Simulation summary

Crystal & System & Method & Remark & Base-10 logarithm of the per-site net rate in s⁻¹ at 150 °C, assuming no competing reactions & Base-10 logarithm of the per-site net rate in s⁻¹ at 250 °C, assuming no competing reactions & Base-10 logarithm of the per-site net rate in s⁻¹ at 350 °C, assuming no competing reactions \\
\hline
amorphous Si3N4 with 4.3 NH2 and 4.3 NH per nm² & reaction N-[C3H7Cl2Si]* + HfCl4 → N-HfCl3* + [C3H7Cl2Si]Cl at a full inhibitor layer of trichloro(propyl)silane (bound by Si(nPr)Cl3 + H* → SiC3H7Cl2* + HCl; 2.6 per nm²), less one molecule per cell,, 1.16 nm² cell, gas at 10 Pa & transition-state theory on HSE06-D3(BJ)//r²SCAN+rVV10 & not checked against measurements; an unconfirmed saddle; its edge-sharing tetrahedra may be unusually reactive; one patch of a glass that a learned potential made; the slab has a lower form; with estimated vibrations & -10.0 & -8.4 & -7.3 \\